Computed values

r2SCAN+rVV10 run on α-cristobalite SiO2(101) with 4.9 single Si-OH groups per nm², reaction O-Hf(NEtMe)3* + iPrOH → O-Hf(NEtMe)2(OiPr)* + HNEtMe (co-reactant's ligand exchange; following O-H* + Hf(NEtMe)4 → O-Hf(NEtMe)3* + HNEtMe; the grafted Hf is bonded to one O and one OH of the surface), A = 1.63 nm² per surface cell finished: length of the new Hf-O bond in the product = 1.95 Å, length of the new H-O bond in the product = 0.98 Å